Task: estimate the r2SCAN on HSE06 geometries result for the Hf–B complex (HfAl–BAl) in aluminum nitride (charge 0, spin 1/2, about C1 symmetry, nucleus: Al with 4 N at 1.87 to 1.89 Å, 3.06 Å from the atom with the most spin).
Answer: quadrupole coupling eQVzz/h of ²⁷Al 3.63 MHz and net spin on the atom (in its Voronoi cell) 0.013 electrons

Task: estimate the PBEsol on HSE06 geometries result for substitutional bismuth on the aluminum site in sapphire (Al2O3) (charge -1, spin 1/2, about C3 symmetry, nucleus: Al with 6 O at 1.85 to 2.00 Å, 4.65 Å from the atom with the most spin, mean of 3 alike).
Answer: quadrupole coupling eQVzz/h of ²⁷Al 2.61 MHz and net spin on the atom (in its Voronoi cell) 0.004 electrons

Task: estimate the HSE06 result for the N–Al complex (NO–AlZr) in monoclinic zirconia (P2₁/c) (charge +1, spin 1/2, on the O site with 3 Zr at a mean 2.09 Å, about C1 symmetry, nucleus: Al with 4 O at 1.79 to 2.08 Å and 1 N at 1.93 Å, part of the defect, 1.93 Å from the atom with the most spin) (remark: this charge is never the stable one).
Answer: quadrupole coupling eQVzz/h of ²⁷Al -7.13 MHz, field-gradient asymmetry η 0.62, net spin on the atom (in its Voronoi cell) -0.002 electrons, net s spin on the atom (in its PAW sphere) -0.003 electrons, net p spin on the atom (in its PAW sphere) -0.004 electrons and net d spin on the atom (in its PAW sphere) 0.001 electrons